| compound | symmetry | system | theory | remark | result |
|---|---|---|---|---|---|
| Ba2Hf2SiCl5 | Immm | - | r2SCAN | - | electronic density of states near the Fermi level (within about 0.2 eV) 0.262 states/eV per atom |
| Mo2S3 | P21/m | +1.2% biaxial strain in the (100) plane | PBE | - | electronic density of states near the Fermi level (within about 0.2 eV) 0.461 states/eV per atom; E_strain 2.692 meV per atom; ⟨σ_∥⟩ (tension positive) 2.288 GPa |
| B2 CoGa | Pm-3m | - | PBE | - | electronic density of states near the Fermi level (within about 0.2 eV) 0.631 states/eV per atom; average v_F 2.652 10⁵ m/s; direction-averaged ω_p 4.072 eV; bulk resistivity × MFP, directional mean 14.36 10⁻¹⁶ Ω m² |
| B2 TaMo | - | - | PBE | - | electronic density of states near the Fermi level (within about 0.2 eV) 0.631 states/eV per atom; average v_F 7.514 10⁵ m/s |
| rock-salt LaSe | Fm-3m | - | LDA | - | electronic density of states near the Fermi level (within about 0.2 eV) 0.575 states/eV per atom; average v_F 7.075 10⁵ m/s; Voigt–Reuss–Hill shear modulus 35.87 GPa; Young's modulus (Voigt–Reuss–Hill average) 94.15 GPa; elastic tensor component C11 210.8 GPa; elastic tensor component C12 19.93 GPa |
| KSnS2 | R-3m | - | PBE | - | electronic density of states near the Fermi level (within about 0.2 eV) 0.765 states/eV per atom; average v_F 2.450 10⁵ m/s |
| Pd4Se | P-421c | -1% biaxial strain parallel to (001) | PBEsol | - | electronic density of states near the Fermi level (within about 0.2 eV) 0.450 states/eV per atom; E_strain 1.495 meV per atom; ⟨σ_∥⟩ (tension positive) -1.415 GPa |
| BiRuO3 | R3c | +1.6% biaxial strain parallel to (0001) | WC | - | electronic density of states near the Fermi level (within about 0.2 eV) 0.706 states/eV per atom |
| RhCo2Ni | P4/mmm | - | PBEsol | - | electronic density of states near the Fermi level (within about 0.2 eV) 1.376 states/eV per atom; average v_F 2.727 10⁵ m/s; degree of spin polarisation around E_F -46.63 %; highest spin magnetic moment among all atomic sites 1.700 Bohr magnetons; direction-averaged ω_p 6.201 eV; ω_p (basal plane) 6.542 eV |
| cubic Laves phase CaAl2 | - | P = 1 GPa | vdW-DF-cx | - | electronic density of states near the Fermi level (within about 0.2 eV) 0.469 states/eV per atom |
| Li4SnSiAs4 | Amm2 | - | PBE | - | electronic density of states near the Fermi level (within about 0.2 eV) 0.273 states/eV per atom |
| Hf2NbCN2 | I4mm | - | PBE | - | electronic density of states near the Fermi level (within about 0.2 eV) 0.290 states/eV per atom |
| delta-Al3Ni2 | - | uniaxially strained by +1.6% along [0001] | PBE | - | electronic density of states near the Fermi level (within about 0.2 eV) 0.271 states/eV per atom; E_strain 2.898 meV per atom; axial stress under uniaxial loading (tensile positive) 4.076 GPa |
| CoAgZn2 | P4/mmm | -0.5% biaxial strain parallel to (001) | r2SCAN | doubtful | electronic density of states near the Fermi level (within about 0.2 eV) 0.486 states/eV per atom |
| Fe2Pt3Ni3 | P4mm | -2% biaxial strain parallel to (001) | PBEsol | - | electronic density of states near the Fermi level (within about 0.2 eV) 0.920 states/eV per atom; degree of spin polarisation around E_F -55.77 %; highest spin magnetic moment among all atomic sites 2.995 Bohr magnetons; E_strain 9.925 meV per atom; ⟨σ_∥⟩ (tension positive) -6.425 GPa |
| In2Sb2SeTe5 | Cm | - | PBE+D3(BJ) | doubtful | electronic density of states near the Fermi level (within about 0.2 eV) 0.195 states/eV per atom |